We ran PET-OMat-S (machine-learned potential) on Al4AsP3 in P-43m and found that its longitudinal wave speed cL in a polycrystal is 7.224 km s⁻¹, its polycrystalline transverse sound velocity is 4.116 km s⁻¹ and its elastic Debye temperature θD is 489.8 K.

When Ag3CuI4 in P-43m is calculated with GFN1-xTB (tight binding), the longitudinal wave speed cL in a polycrystal is 3.312 km s⁻¹, the polycrystalline transverse sound velocity is 1.412 km s⁻¹ and the elastic Debye temperature θD is 146.3 K.

When CsHgBr3 in Pm-3m is calculated with PBEsol, the longitudinal wave speed cL in a polycrystal is 2.740 km s⁻¹, the polycrystalline transverse sound velocity is 1.320 km s⁻¹ and the elastic Debye temperature θD is 136.4 K.

When TiAl2B6 in R-3m is calculated with LDA, the longitudinal wave speed cL in a polycrystal is 10.73 km s⁻¹, the polycrystalline transverse sound velocity is 6.418 km s⁻¹ and the elastic Debye temperature θD is 1048 K.

When La3Sr in Pm-3m is calculated with LDA, the longitudinal wave speed cL in a polycrystal is 2.799 km s⁻¹, the polycrystalline transverse sound velocity is 1.620 km s⁻¹ and the elastic Debye temperature θD is 163.2 K.

When CuAu-ordered Ga2AsP in P-4m2 is calculated with PBEsol, the longitudinal wave speed cL in a polycrystal is 5.435 km s⁻¹, the polycrystalline transverse sound velocity is 3.173 km s⁻¹ and the elastic Debye temperature θD is 377.9 K.

We ran PBEsol on rock-salt lead selenide in Fm-3m and found that its longitudinal wave speed cL in a polycrystal is 3.334 km s⁻¹, its polycrystalline transverse sound velocity is 1.877 km s⁻¹ and its elastic Debye temperature θD is 203.8 K. In experiments on it, the longitudinal speed of sound is 3200 m/s (300 K, ultrasonic pulse-echo), the transverse speed of sound is 1760 m/s (NaCl type) and the Debye temperature is 138 K (200 K, calorimetric).

We ran PBEsol on H2LiNi in P4/mmm and found that its longitudinal wave speed cL in a polycrystal is 6.891 km s⁻¹, its polycrystalline transverse sound velocity is 3.981 km s⁻¹ and its elastic Debye temperature θD is 716.7 K.

We ran PBEsol on antifluorite lithium sulfide in Fm-3m (+1.5% shear, axes [110] and [001]) and found that its longitudinal wave speed cL in a polycrystal is 7.176 km s⁻¹, its polycrystalline transverse sound velocity is 4.463 km s⁻¹ and its elastic Debye temperature θD is 592.9 K.

When AuI (gold(I) iodide) in F-43m is calculated with PBEsol, the longitudinal wave speed cL in a polycrystal is 2.585 km s⁻¹, the polycrystalline transverse sound velocity is 0.899 km s⁻¹ and the elastic Debye temperature θD is 95.52 K.

We ran LDA on rock-salt lead sulfide and found that its longitudinal wave speed cL in a polycrystal is 3.741 km s⁻¹, its polycrystalline transverse sound velocity is 2.091 km s⁻¹ and its elastic Debye temperature θD is 237.4 K. Experimentally, PbS (Fm-3m) has a longitudinal speed of sound of 3460 m/s (NaCl type), a transverse speed of sound of 1910 m/s (NaCl type) and a Debye temperature of 227 K (200 K, calorimetric).

When MgCu2-type Al2Lu is calculated with PET-OMAD-S (machine-learned potential), the longitudinal wave speed cL in a polycrystal is 4.908 km s⁻¹, the polycrystalline transverse sound velocity is 2.931 km s⁻¹ and the elastic Debye temperature θD is 363.1 K. In experiments on Al2Lu (Fd-3m), the Debye temperature is 269 K (MgCu2 type, from Bloch-Grüneisen fit to resistivity, Bloch-Grüneisen resistivity fit).

We ran PBEsol on BeZnS2 in P-4m2 (-3.6% uniaxial strain along [001]) and found that its longitudinal wave speed cL in a polycrystal is 6.613 km s⁻¹, its polycrystalline transverse sound velocity is 3.623 km s⁻¹ and its elastic Debye temperature θD is 473.7 K.

When HfPtSi in F-43m is calculated with PET-OMAD-S (machine-learned potential), the longitudinal wave speed cL in a polycrystal is 4.407 km s⁻¹, the polycrystalline transverse sound velocity is 2.220 km s⁻¹ and the elastic Debye temperature θD is 280.9 K.

When CsCl-type rhodium aluminide (external pressure of 3 GPa) is calculated with PET-OMAD-S (machine-learned potential), the longitudinal wave speed cL in a polycrystal is 6.410 km s⁻¹, the polycrystalline transverse sound velocity is 3.539 km s⁻¹ and the elastic Debye temperature θD is 500.7 K.

When vacancy-ordered double perovskite Cs2PtCl6 in Fm-3m is calculated with PET-MAD-S 1.6 (machine-learned potential), the longitudinal wave speed cL in a polycrystal is 2.260 km s⁻¹, the polycrystalline transverse sound velocity is 1.310 km s⁻¹ and the elastic Debye temperature θD is 138.3 K.

We ran PBEsol on AlInN2 in R-3m (+2.25% shear, axes [1-100] and [0001]) and found that its longitudinal wave speed cL in a polycrystal is 7.622 km s⁻¹, its polycrystalline transverse sound velocity is 4.454 km s⁻¹ and its elastic Debye temperature θD is 673.7 K.

We ran PET-OMAD-S (machine-learned potential) on sulvanite Cu3NbS4 in P-43m and found that its longitudinal wave speed cL in a polycrystal is 4.248 km s⁻¹, its polycrystalline transverse sound velocity is 2.444 km s⁻¹ and its elastic Debye temperature θD is 298.0 K.

When LiIrAl2 in Fm-3m is calculated with PET-OMAD-S (machine-learned potential), the longitudinal wave speed cL in a polycrystal is 5.106 km s⁻¹, the polycrystalline transverse sound velocity is 2.651 km s⁻¹ and the elastic Debye temperature θD is 371.6 K.

When half-Heusler LuPtSb is calculated with PBEsol, the longitudinal wave speed cL in a polycrystal is 3.946 km s⁻¹, the polycrystalline transverse sound velocity is 2.128 km s⁻¹ and the elastic Debye temperature θD is 250.8 K.

We ran PET-OMAD-S (machine-learned potential) on C15 CaAl2 in Fd-3m and found that its longitudinal wave speed cL in a polycrystal is 6.428 km s⁻¹, its polycrystalline transverse sound velocity is 3.826 km s⁻¹ and its elastic Debye temperature θD is 457.8 K.

We ran PBEsol on AlGaInP3 in Imm2 and found that its longitudinal wave speed cL in a polycrystal is 5.918 km s⁻¹, its polycrystalline transverse sound velocity is 3.302 km s⁻¹ and its elastic Debye temperature θD is 391.4 K.

When MgSe4Zn3 in Cm is calculated with PBEsol, the longitudinal wave speed cL in a polycrystal is 4.348 km s⁻¹, the polycrystalline transverse sound velocity is 2.190 km s⁻¹ and the elastic Debye temperature θD is 255.9 K.

We ran PBEsol on InN2Sc in P-4m2 ((001)-plane biaxial strain: -1%) and found that its longitudinal wave speed cL in a polycrystal is 6.174 km s⁻¹, its polycrystalline transverse sound velocity is 2.840 km s⁻¹ and its elastic Debye temperature θD is 389.2 K.